DFT-r2SCAN predicts that decohesion between adjacent (111) planes in Ge [Fd-3m, #227] (split where the atomic layer spacing is 2.46 Å) (remark: not checked against measurements) has a relaxed work of separation (both faces together, in the 1×1 cell) of 2.45 J/m², a rigid work of separation (both faces together, unrelaxed) of 2.47 J/m², a peak traction (in rigid separation) of 16.9 GPa, an opening at the peak traction of 0.6 Å and a rigid work of separation per broken bond of 2.16 eV.
LAK on r2SCAN geometries predicts that an O atom (bonded to 3 In; 3.35 Å from the defect) at interstitial H (charge +1; as a hydroxyl; nearest metals Zn at 2.4 Å, Zn at 2.5 Å, Zn at 2.5 Å, In at 2.6 Å and In at 2.7 Å) in a-In–Ga–Zn–O with cation ratio In:Ga:Zn = 5:1:3 (remark: such values missed their lab check; a learned potential made the glass; the structure isn't a minimum in HSE06; includes a lasting rearrangement of the glass) has a quadrupole coupling C_Q of ¹⁷O of 5.16 MHz.
r2SCAN+rVV10 predicts that the etch step (*O)(*Si)(*SiCl)SiCl + Cl(g) → (*O)(*SiCl)SiCl2 + *Si• (Cl• breaking the Si-Si back bond; O inserted in one of its back bonds) on Cl-terminated Si(100)-(2×1), one Cl per dimer atom (surface area of 1.18 nm² per cell) (remark: not checked against measurements; without the halogen atom's spin-orbit coupling) has an adsorption energy before reaction (negative if bound) of -0.27 eV and a reaction energy (from the separated reactants to the product) of -2.10 eV.
HSE06 on r2SCAN geometries gives an O atom (bonded to 1 Ga and 3 Zn; 2.78 Å from the defect) at an O vacancy holding two H (charge 0; as two H on metals; the missing O was bonded to 1 Ga and 3 Zn; nearest metals Ga at 1.8 Å, Zn at 2.1 Å, Zn at 2.2 Å, Zn at 3.1 Å and Zn at 3.2 Å) in amorphous Ga-Zn oxide (Ga:Zn = 1:2) (remark: such values missed their lab check; a learned potential made the glass; includes a lasting rearrangement of the glass) a quadrupole coupling C_Q of ¹⁷O of 3.29 MHz.
DFT-HSE06 predicts that the fluorine-sulfur pair (FO–SO) in α-quartz SiO2 (charge 0, spin 1/2, about C1 symmetry, nucleus: S with 2 Si at 2.07 to 2.11 Å, part of the defect, 2.11 Å from the atom with the most spin) (remark: this charge is never the stable one) has a quadrupole coupling eQVzz/h of ³³S of 21.5 MHz, a field-gradient asymmetry η of 0.37, a net spin on the atom (in its Voronoi cell) of 0.132 electrons, a net s spin on the atom (in its PAW sphere) of 0.004 electrons, a net p spin on the atom (in its PAW sphere) of 0.089 electrons and a net d spin on the atom (in its PAW sphere) of 0.001 electrons.
HSE06 ΔSCF predicts that a Si atom (bonded to 1 H at 1.48 Å and 3 Si at 2.32 to 2.33 Å; bonded to the added H; 2.1 Å into the Si from the interface) at a Si vacancy with added 2 H (charge -1; spin moment 1 μB; 3.4 Å into the Si from the interface) in a stack of SiO2/Si(001) (model 3) (remark: atoms' shifts narrowly missed their lab check; one small model of the interface; the mean of any spin-split line; the frozen core made Si's shifts 12% too large in test molecules) has a core-level Si 2p binding-energy shift (relative to the same atom without the defect) of -0.41 eV.
DFT-PBEsol predicts that diffusion of the interstitial H along the Σ11 (113)[1-10] symmetric tilt grain boundary in L12 Al3Sc (remark: not checked against measurements) has a segregation energy from the same defect in bulk Al3Sc (negative if bound) of -0.69 eV.
rev-vdW-DF2 predicts that a single Si impurity on a subsurface Ni site 3.4 Å deep in ferromagnetic Ni(100) (remark: this method missed its lab check on pure metals) has a substitution energy (Si taken from solid Si, Ni returned to ferromagnetic solid Ni) of -1.57 eV and a segregation energy (from the like site 5.2 Å deep, negative if this site is favored) of 0.03 eV.